According to GGA-PBE, the (001) surface plane of stishovite (SiO2) (8.1 Å slab) has an ionization potential of 6.81 eV. Measurements on SiO2 (amorphous) find an ionisation energy of 9.4 eV.
According to GGA-PBE, the (010) surface of Ge3STe2 (Cm) (4.0 Å film) has an ionization potential of 4.60 eV.
At the HSE06@PBE level, a (100)-oriented GeSiO4 surface (Cmmm) (9.1 Å slab) shows an ionization potential of 9.19 eV.
At the HSE level, a (001)-oriented arsenopyrite-type RuSbTe surface (P21/c) (6.1 Å slab) (remark: doubtful: the step to a band edge, which was taken from another method's bands, may not hold here) shows an ionization potential of 4.96 eV.